DFT results

According to r2SCAN+U, PbTi2O5 (Pmmn) has a rigidity modulus of 37 GPa and a Young's modulus (Y) of 89 GPa.
According to r2SCAN, Pd20Au3Ge6 (Fm-3m, no. 225) has a rigidity modulus of 25 GPa and a Young's modulus (Y) of 70 GPa.